With DD-PBE0 on HSE06 geometries, we obtain for the Pt_Si-H_i associate in diamond cubic Si (charge 0, spin 1/2, about Cs symmetry, nucleus: Si with 4 Si at 2.35 to 2.36 Å, 3.95 Å from the atom with the most spin, mean of 2 alike) a site spin magnetisation (Voronoi-cell integration) of 0.021 electrons.